DFT results

At the DFT (PBEsol) level, Co3Ni in I4/mmm (-1% uniaxial strain along [110]) shows a volume per atom of 10.4 A^3/atom.
At the PET-OMAD-S (machine-learned potential) level, CoZrSi in #62 (+3% biaxial strain in the (100) plane) shows a volume per atom of 14.9 A^3/atom.
At the DFT (PBEsol) level, TiCo in Pm-3m (-3.6% uniaxial strain along [111]) shows a volume per atom of 12.5 A^3/atom.
At the r2SCAN meta-GGA level, La3YLu2O9 in P3m1 (+0.5% uniaxial strain along [0001]) shows a volume per atom of 14.7 A^3/atom.